{"compound": "GaAlInH₉", "space_group": "P3m1", "method": "PET-MAD-S 1.6 (machine-learned potential)", "remark": "doubtful: the cell and its end members may not have kept one structure", "formation energy referenced to the P3̄m1 phases of GaAl₂H₉ and GaIn₂H₉ [meV per atom]": 10.53}